Calculated properties

MgLa3In12 (#123), Hf_La defect (site 1 of 2), 1 in 6 | r²SCAN | average DOS within approximately ±0.4 eV of the Fermi level 0.437 states/eV per atom
Pt2Sn3 (#194), Rh_Pt defect, 8.33% Rh | vdW-DF-cx (remark: doubtful) | average DOS within approximately ±0.4 eV of the Fermi level 0.333 states/eV per atom
Zr3S2Te4 (#156) | rVV10 (remark: doubtful) | average DOS within approximately ±0.4 eV of the Fermi level 0.336 states/eV per atom
Ca2RhIn3 (#166), Ti_Ca defect, 1 in 8 | PBEsol | average DOS within approximately ±0.4 eV of the Fermi level 0.620 states/eV per atom | spin polarization near the Fermi level 9.83 % | largest local spin magnetic moment μ_spin 1.150 Bohr magnetons
PdAgTl2Cl6 (#225), Zn_Tl defect, 1 in 8 | HSE06 (remark: doubtful) | average DOS within approximately ±0.4 eV of the Fermi level 0.293 states/eV per atom
NbPt2SeS2Te3 (Cm) | r²SCAN+rVV10 | average DOS within approximately ±0.4 eV of the Fermi level 0.497 states/eV per atom | formation energy referenced to the Cm phases of NbPt2Se3Te3 and NbPt2S3Te3 -8.783 meV/atom
HfNiGa (#189), Li_Ga defect, 1 in 9 | PBEsol | average DOS within approximately ±0.4 eV of the Fermi level 0.495 states/eV per atom
ordered Mg0.5Zn0.5Ag (#123) | r²SCAN | average DOS within approximately ±0.4 eV of the Fermi level 0.243 states/eV per atom
Ca3TaNb3N8 (#166) | BLYP | average DOS within approximately ±0.4 eV of the Fermi level 0.263 states/eV per atom
Ag3In4Sn (P3m1) | HSE06 (remark: doubtful) | average DOS within approximately ±0.4 eV of the Fermi level 0.326 states/eV per atom
Ca4Zn3In (#139), neutral V_Ca defect, 32-atom cell | PBEsol (remark: doubtful) | average DOS within approximately ±0.4 eV of the Fermi level 0.664 states/eV per atom
SnGeSi4 (#156), neutral V_Ge defect (next to 1 Ge and 3 Si), 36-atom cell | HSE06 | average DOS within approximately ±0.4 eV of the Fermi level 0.142 states/eV per atom
VRu3Te6 (#148) | BEEF-vdW | average DOS within approximately ±0.4 eV of the Fermi level 0.577 states/eV per atom
BaPdGa6 (#123), neutral V_Ga defect (next to 5 Ga), 32-atom cell | HSE06 | average DOS within approximately ±0.4 eV of the Fermi level 0.314 states/eV per atom
Heusler ScPd2In (#225) | r²SCAN | average DOS within approximately ±0.4 eV of the Fermi level 0.493 states/eV per atom
LaY2Mn4Sn4 (#71) | HSEsol | average DOS within approximately ±0.4 eV of the Fermi level 0.435 states/eV per atom | spin polarization near the Fermi level -61.31 % | largest local spin magnetic moment μ_spin 4.328 Bohr magnetons